Simulation summary

DFT-PBEsol gives Si2GeSn (space group Pmm2) (+2.25% biaxial strain in the (001) plane) a longest Ge–X distance (X = first-shell neighbor) of 2.612 Å and a strain along the (001) plane normal of -1.907 %.